Calculated properties

According to r2SCAN, La2FeSi2 [C2/m] has a mean Bader charge on lanthanum atoms of 1.26 e, a mean Bader charge on iron atoms of -0.15 e and a mean Bader charge on silicon atoms of -1.19 e. According to r2SCAN, W3Al8 [C2/m] has a mean Bader charge on tungsten atoms of -3.60 e and a mean Bader charge on aluminum atoms of 1.35 e. At the r2SCAN level, PdSbO4 [Cmmm] shows a mean Bader charge on palladium atoms of 1.41 e, a mean Bader charge on antimony atoms of 2.98 e and a mean Bader charge on oxygen atoms of -1.10 e. At the r2SCAN level, Sr5Ga2 [Ibam] shows a mean Bader charge on strontium atoms of 1.11 e and a mean Bader charge on gallium atoms of -2.78 e. At the r2SCAN+rVV10 level, BaSn2Bi [Cmcm] shows a mean Bader charge on barium atoms of 1.28 e, a mean Bader charge on tin atoms of -0.39 e and a mean Bader charge on bismuth atoms of -0.51 e. At the r2SCAN level, VCo2Cu [Fm-3m] shows a mean Bader charge on vanadium atoms of 1.03 e, a mean Bader charge on cobalt atoms of -0.38 e and a mean Bader charge on copper atoms of -0.28 e. According to r2SCAN, YbPdAs [P-62m] has a mean Bader charge on ytterbium atoms of 1.50 e, a mean Bader charge on palladium atoms of -0.50 e and a mean Bader charge on arsenic atoms of -1.00 e. At the r2SCAN+rVV10 level, defect chalcopyrite zinc indium telluride shows a mean Bader charge on zinc atoms of 0.57 e, a mean Bader charge on indium atoms of 0.81 e and a mean Bader charge on tellurium atoms of -0.55 e.